Crystal, Symmetry, Case, Theory, Remark, ²⁹Si Fermi contact term [MHz], Anisotropic HF interaction constant b for ²⁹Si (defined by A∥ = a + 2b) [MHz]
diamond cubic Si, #227, "complex formed by a substitutional C atom and a substitutional Zn atom, charge -1, spin 1/2, about Cs symmetry, nucleus: Si with 4 Si at 2.36 to 2.38 Å, 3.9 Å from the atom with the most spin, mean of 2 alike", DD-PBE0 on HSE06 geometries, the isotropic part lacks core polarization, -15.6, -4.42